First-principles data

Crystal, Method, "N–Si distance in the transition state, breaking bond [Å]", "Imaginary frequency of the transition state (magnitude, rigid slab) [1/cm]", Bader charge on the adsorbate in the transition state (net) [e], Zero-point energy correction to the forward activation energy [eV]
"SiH₃N(CH₃)₂* → N(CH₃)₂* + SiH₃* on TiSi(210) (Si-term., b < c < a)", rev-vdW-DF2, 2.41, 232, -0.81, -0.07